{"formula": "ZrTi₂C₃", "sg": "I4/mmm, tetragonal", "xc": "HSEsol", "mean density of states in a window of roughly ±0.2 eV centred on EF [states/eV per atom]": 0.099}
{"formula": "Sc₅HfN₆(010) slab", "sg": "C2/m, monoclinic", "case": "14.2 Å thick layer", "xc": "GGA-PBEsol", "mean density of states in a window of roughly ±0.2 eV centred on EF [states/eV per atom]": 0.169}
{"formula": "La₂YO₃(101̄0) slab", "sg": "P3̄m1, trigonal", "case": "12.1 Å thick layer", "xc": "r²SCAN", "mean density of states in a window of roughly ±0.2 eV centred on EF [states/eV per atom]": 0.408}
{"formula": "TiPd₄(110) slab", "sg": "I4/m, tetragonal", "case": "13.1 Å thick layer", "xc": "GGA-PBEsol", "mean density of states in a window of roughly ±0.2 eV centred on EF [states/eV per atom]": 0.904}
{"formula": "MgYAl4", "sg": "Immm", "case": "(100) surface, 4.5 Å film", "xc": "DFT-LDA", "mean density of states in a window of roughly ±0.2 eV centred on EF [states/eV per atom]": 0.637}
{"formula": "Ti₅VRh₆(010) slab", "sg": "Immm, orthorhombic", "case": "10.3 Å thick layer", "xc": "r²SCAN", "mean density of states in a window of roughly ±0.2 eV centred on EF [states/eV per atom]": 0.500, "spin polarization near EF [%]": -5.02, "maximum site-projected spin moment [μB]": 2.585}
{"formula": "Pd₂Bi(101̄0) slab", "sg": "P6̄2m, hexagonal", "case": "6.7 Å thick layer", "xc": "HSE", "mean density of states in a window of roughly ±0.2 eV centred on EF [states/eV per atom]": 0.412}
{"formula": "SrCa₄Mg", "sg": "P4/mmm, tetragonal", "xc": "MGGAC", "mean density of states in a window of roughly ±0.2 eV centred on EF [states/eV per atom]": 0.711}
{"formula": "NiZn2Al6", "sg": "P-62m", "case": "(10-10) surface, 17.9 Å film", "xc": "HSE12s", "remark": "doubtful: the k-mesh, or the interpolation on it, may be too coarse", "mean density of states in a window of roughly ±0.2 eV centred on EF [states/eV per atom]": 0.250}
{"formula": "Co₆BSn₂(111) slab", "sg": "Fm3̄m, cubic", "case": "8.6 Å thick layer", "xc": "HSE", "remark": "doubtful", "mean density of states in a window of roughly ±0.2 eV centred on EF [states/eV per atom]": 0.195, "spin polarization near EF [%]": -14.99}
{"formula": "Ag₄Al₃", "case": "thin film exposing the (100) face, ~11 Å slab cut parallel to the {211} planes of the cubic parent structure", "xc": "DFT-LDA", "remark": "doubtful", "mean density of states in a window of roughly ±0.2 eV centred on EF [states/eV per atom]": 0.368}
{"formula": "Nb₅IrRh₄", "sg": "P4/mmm, tetragonal", "xc": "r2SCAN+D3(BJ)-ATM", "mean density of states in a window of roughly ±0.2 eV centred on EF [states/eV per atom]": 0.790}
{"formula": "Ti₂TaSn(110) slab", "sg": "P4/mmm, tetragonal", "case": "7.2 Å thick layer", "xc": "mBEEF", "mean density of states in a window of roughly ±0.2 eV centred on EF [states/eV per atom]": 0.978}
{"formula": "TaAlB", "sg": "Cmcm", "case": "(100) surface, 4.9 Å film", "xc": "GGA-PBEsol", "mean density of states in a window of roughly ±0.2 eV centred on EF [states/eV per atom]": 0.653}
{"formula": "CoNi₃Cu₂", "sg": "P3m1, trigonal", "xc": "HISS", "mean density of states in a window of roughly ±0.2 eV centred on EF [states/eV per atom]": 0.190, "spin polarization near EF [%]": 3.10}
{"formula": "LuCoH₃", "sg": "Cmcm, orthorhombic", "xc": "BEEF-vdW", "mean density of states in a window of roughly ±0.2 eV centred on EF [states/eV per atom]": 0.229}